Calculated properties

## monoclinic Ag₂SiSe₃ (P2₁/c), uniaxial [010] strain of -3.6%, laterally clamped
r2SCAN results
remark: without LO-TO splitting
maximum zone-center phonon frequency (no LO-TO splitting): 470 cm⁻¹